Within r²SCAN+rVV10, Hf$_2$TiS$_3$Se$_3$ [P3m1] is found to have a ΔH$_f$ of -1.61 eV per atom. Within PBEsol+U, K$_2$NiF$_2$Br$_2$ [C2/m] is found to have a calculated E$_{gap}$ of 2.91 eV. LiPd$_2$In intermetallic [Fm$\bar{3}$m] was studied in LDA, where its density of states N(E) averaged over approximately E$_F$ ± 0.2 eV equals 0.413 states/eV per atom and its average v$_F$ equals 7.414 10⁵ m/s. CaZrPd$_2$ intermetallic [P4/mmm] was studied in PBEsol (remark: without LO-TO splitting), where its highest Γ-point phonon frequency equals 209 cm⁻¹. Within HSE06, Mo2ZrN [Cmmm] (on the lattice of Hf2ZrN) is found to have a lowest zone-center optical phonon frequency (negative if imaginary) of -32.64 cm⁻¹. Within GFN1-xTB (tight binding), B$_2$NP [Pmn2$_1$] (at 9 GPa) is found to have an average volume per atom of 8.5 Å3/atom. zinc monoarsenide (ZnAs) [Pbca] (-0.8% uniaxial strain along [010]) was studied in r2SCAN, where its calculated minimum direct band gap equals 1.085 eV. Ba4InGa5Si2 [Imm2] was studied in r2SCAN, where its density of states N(E) averaged over approximately E$_F$ ± 0.4 eV equals 0.484 states/eV per atom and its maximum zone-centre phonon frequency ω$_{max}$ of the modelled cell equals 290.4 cm⁻¹.